Calculated properties

Task: estimate the r2SCAN result for an O atom (bonded to 3 In and 1 Zn at 1.99 to 2.20 Å) in amorphous multicomponent oxide with In, Ga and Zn cations in a mole ratio of 5:1:6 (defect-free, quenched sample 3) (remark: such values missed their lab check; a learned potential made the glass; the sign means little, as η is near 1).
Answer: quadrupole coupling C_Q of ¹⁷O 1.74 MHz and field-gradient asymmetry η 0.95

Q: What does LAK on r²SCAN geometries give for an O atom (bonded to 2 Ga and 1 Zn; 3.97 Å from the defect) at interstitial H (charge -1; as H on metal; nearest metals Zn at 1.6 Å, Zn at 1.7 Å, Zn at 2.4 Å, Zn at 2.8 Å and Ga at 3.5 Å) in amorphous Ga-Zn oxide (Ga:Zn = 2:1) (remark: such values missed their lab check; a learned potential made the glass; usually not the lowest form at this charge; includes a lasting rearrangement of the glass)?
A: The quadrupole coupling C_Q of ¹⁷O is 4.85 MHz.

Task: estimate the HSE06 on r²SCAN geometries result for an O atom (bonded to 2 In and 1 Ga; 3.43 Å from the defect) at an O vacancy holding two H (charge +2; as one H on metal and a hydroxyl; the missing O was bonded to 2 Ga and 1 Zn; nearest metals Ga at 1.7 Å, Zn at 1.9 Å, Ga at 2.5 Å, Ga at 3.1 Å and In at 3.5 Å) in amorphous multicomponent oxide with In, Ga and Zn cations in a mole ratio of 1:3:2 (remark: such values missed their lab check; a learned potential made the glass).
Answer: quadrupole coupling C_Q of ¹⁷O 5.69 MHz

Task: estimate the HSE06 on r²SCAN geometries result for an O atom (bonded to 1 Ga and 3 Zn; 3.08 Å from the defect) at an O vacancy holding one H (charge +1; as H on metal; the missing O was bonded to 4 Zn; nearest metals Zn at 1.7 Å, Zn at 2.1 Å, Zn at 2.8 Å, Zn at 3.2 Å and Zn at 3.6 Å) in amorphous Ga-Zn oxide (Ga:Zn = 1:5) (remark: such values missed their lab check; a learned potential made the glass; includes a lasting rearrangement of the glass).
Answer: quadrupole coupling C_Q of ¹⁷O 3.39 MHz